| crystal | space group | functional | VB1–VB2 splitting [eV] |
|---|---|---|---|
| Y2TiS5 | Pnma | r²SCAN | 0.29 |
| C6H4N2O5 | P2_12_12_1 | r2SCAN+rVV10 | 0.00 |
| Ba3OS2 | P-3m1 | r2SCAN+rVV10 | 0.00 |
| Li5GeP3 | P2_1/c | r²SCAN | 0.00 |
| C13H9N3O6S2 | P-1 | r2SCAN+rVV10 | 0.00 |
| KTl2BiBr6 | R3 | r2SCAN+rVV10 | 0.09 |
| AcPSe | I4mm | r2SCAN+rVV10 | 1.08 |
| C14H14O2S | Pc | r2SCAN+rVV10 | 0.00 |
| FrRb5F6 | C2/m | r²SCAN | 0.00 |
| C14H10ClNO2 | P-1 | r2SCAN+rVV10 | 0.12 |
| CaTaF7 (calcium heptafluorotantalate) | P2_1/m | r²SCAN | 0.07 |
| Ca4ReN5 | I4 | r²SCAN | 0.00 |
| Ga2Te3 (digallium tritelluride) | Cc | r2SCAN+rVV10 | 0.15 |
| NaBi3O4Br2 | Amm2 | r²SCAN | 0.30 |
| defect chalcopyrite HgAl2Se4 | - | r²SCAN | 0.00 |
| Nd4Si2O7Se3 | I4_1/amd | r²SCAN | 0.13 |
| LiAgPdBr6 | P-31c | r2SCAN+rVV10 | 0.00 |
| C20H15NO3 | P-1 | r2SCAN+rVV10 | 0.17 |
| TlAg3S2 | Pbcn | r²SCAN | 0.00 |
| SrZnAsH | P3m1 | r²SCAN | 0.12 |
| BaMg2Sb2 | I4/mmm | r2SCAN+rVV10 | 0.39 |
| Bi(AsF6)F2 | P2_1/m | r2SCAN+rVV10 | 0.65 |
| K2CaTiO4 | Pmn2_1 | r²SCAN | 0.00 |
| C12H13N3O4 | Cc | r2SCAN+rVV10 | 0.03 |
| KAlTe2 | C2/c | r2SCAN+rVV10 | 0.00 |
| Li2CdSnBr6 | R3 | r2SCAN+rVV10 | 0.97 |
| K2Zn6O7 | P4_2/mnm | r²SCAN | 0.00 |
| NaIn2PaBr8 | P2/m | r2SCAN+rVV10 | 0.38 |
| Na6UMo4O18 | P-1 | r²SCAN | 0.00 |
| Na3AlF6 | P21/c | r²SCAN | 0.00 |
| Tl2PbHgO2 | P2_1/m | r2SCAN+rVV10 | 0.57 |
| AgGa2AsSe2 | I-4m2 | r2SCAN+rVV10 | 0.00 |